First-principles data

monoclinic SnSSe in C2, no. 5
functional: TPSS
remark: doubtful: it includes the strain energy of another functional's geometry
formation enthalpy: -0.4 eV per atom